DFT results

According to r²SCAN, MnFe₃Pd₃Ni (space group Pmm2, #25) (at 8 GPa) has a cell length a of 2.682 Å, a unit-cell parameter b of 3.595 Å, a c-axis length of 10.67 Å, a D_calc of 9.687 g/cm3, a mean distance to the closest neighbouring atom of 2.579 Å and a shortest bond length from Fe to its first coordination sphere of 2.524 Å.

At the r²SCAN level, PtNi3S6 (space group R32) shows a D_calc of 6.027 g/cm3, a mean distance to the closest neighbouring atom of 2.308 Å, a cell length a of 5.873 Å and a c-axis length of 31.19 Å.

According to HSE06, PbHfSe₃ (space group Amm2, #38) has an E_form of -1.0 eV per atom.

According to GAM, WVSi₃C₅ (space group P3m1, #156) has a N(E) within ~0.2 eV of EF of 0.325 states/eV per atom.

At the GGA-PBEsol level, Mn₂Pt₃Zn (space group P3̄m1, #164) (on the lattice of Mn2Co3Zn) shows a N(E) within ~0.4 eV of EF of 0.802 states/eV per atom, an electron spin polarization in an energy window around EF of -14.24 % and a maximum local spin moment of 3.175 μB.

According to r²SCAN, CrGa2Sb2 (space group Ibam) has a net magnetic moment μ of 0.4 Bohr magnetons per atom.

At the r2SCAN+rVV10 level, NiAu5Ag2 (space group I4/mmm) (remark: without LO-TO splitting) shows an ω_max(Γ) of 169 cm⁻¹.

At the GGA-PBEsol level, cubic potassium chlorostannate (space group Fm3̄m, #225) shows a computed energy band gap of 2.3 eV.

At the GGA-PBEsol level, Cr₆O (space group P3̄1m, #162) shows a C33 of 432.2 GPa, a C44 of 37.68 GPa, an isotropic Poisson ratio (VRH) of 0.398, an isotropic aggregate VP of 6.923 km/s, a transverse wave speed cT in a polycrystalline solid of 2.854 km/s and a Debye temperature derived from elastic moduli of 437.9 K.

According to TM, K₃Tl₂AuO₂Te (space group P4̄m2, #115) (remark: doubtful) has a harmonic mean of the directional hole effective masses of 0.853 m_e.

At the PET-OMAD-S (machine-learned potential) level, TlCuTiS₃ (space group P2₁/m, #11) (remark: without LO-TO splitting) shows an ω_max(Γ) of 342 cm⁻¹.

At the PET-OMat-S (machine-learned potential) level, Fe2AlGe (space group Pmmm) (P4/mmm order with 33% unlike pairs) shows an energy difference ΔE with respect to the P4/mmm arrangement having 67% dissimilar-atom pairs of 4.522 meV/atom.

According to HSE06, GeSi₄C₂ (space group R3m, #160) has an E_form of 0.4 eV per atom.

According to PBEsol+DMFT, R-phase bismuth iron oxide (+2% biaxial strain in the (11-20) plane, other dimensions held) has a maximum long-time d-shell magnetic moment in the paramagnetic phase of 4.700 μB and a largest equal-time local magnetic moment of any d shell of 4.726 μB.

At the GGA-PBEsol level, MnFe₅PtCo (space group Amm2, #38) shows a net magnetic moment μ of 2.2 Bohr magnetons per atom.

At the GGA-PBEsol level, Fr₃HCl₂ (space group P3̄m1, #164) shows a lowest q = 0 optical phonon frequency ν_opt (minus sign if imaginary) of 27.60 cm⁻¹, a mean clamped-ion dielectric constant of 2.862, a direction-averaged n(0) of 1.692 and a linear birefringence (e-ray index minus o-ray index) of 0.000.